DFT results

Compound & Symmetry & Method & Atomic volume [Å³ per atom] \\
\hline
Fe7Sn & I4/mmm, No. 139 & r2SCAN meta-GGA & 12.8 \\